{"compound": "reaction CoO(EtCp)* → CoO* + (EtCp)* on Co(0001)", "method": "rev-vdW-DF2", "remark": "the saddle has no imaginary mode on a rigid slab; the barrier may be far too high, as the path may not begin at the reactant's lowest pose", "Co–C distance in the transition state, breaking bond [Å]": 2.81, "net Bader charge on the adsorbate in the activated complex [e]": -1.08, "ZPE correction to the forward barrier [eV]": -0.13}